## NiV$_{11}$O$_{18}$ (space group P1)
DFT (r2SCAN) results
bulk elastic modulus: 227 GPa

## pyrochlore Lu$_{2}$Sn$_{2}$O$_{7}$
DFT (r2SCAN) results
bulk elastic modulus: 192 GPa

## V$_{9}$N$_{4}$ (space group R$\bar{3}$m)
DFT (r2SCAN) results
bulk elastic modulus: 268 GPa

## Mg$_{2}$IrCu$_{3}$ (space group R$\bar{3}$m)
DFT (r2SCAN) results
bulk elastic modulus: 131 GPa

## LiCd$_{2}$AlTe$_{4}$ (space group Pmn2$_{1}$)
r2SCAN+rVV10 results
bulk elastic modulus: 35 GPa

## ZnH(OH) (space group P3m1)
r2SCAN+rVV10 results
bulk elastic modulus: 44 GPa

## SrThPt$_{4}$ (space group F$\bar{4}$3m)
DFT (r2SCAN) results
bulk elastic modulus: 163 GPa

## Ca$_{3}$BiI$_{3}$ (space group Pmmm)
r2SCAN+rVV10 results
bulk elastic modulus: 25 GPa

## YCu3Al4O12 (space group Im-3)
DFT (r2SCAN) results
bulk elastic modulus: 234 GPa

## LiIr$_{2}$Pt$_{2}$ (space group P$\bar{3}$m1)
DFT (LDA) results
bulk elastic modulus: 227 GPa

## AgF$_{2}$ (space group Cmc2$_{1}$)
DFT (r2SCAN) results
bulk elastic modulus: 15 GPa

## HfZrGe (space group P4/mbm)
DFT (r2SCAN) results
bulk elastic modulus: 134 GPa

## Cr$_{2}$SnF$_{8}$ (space group P2/c)
DFT (r2SCAN) results
bulk elastic modulus: 36 GPa

## ScCo2Sb (space group Fm-3m)
DFT (r2SCAN) results
bulk elastic modulus: 147 GPa

## CaYAlHfO$_{6}$ (space group P$\bar{1}$)
DFT (r2SCAN) results
bulk elastic modulus: 193 GPa

## ordered Ba<sub>0.5</sub>Sr<sub>0.5</sub>HfO<sub>3</sub> (space group Fm-3m)
DFT (r2SCAN) results
bulk elastic modulus: 173 GPa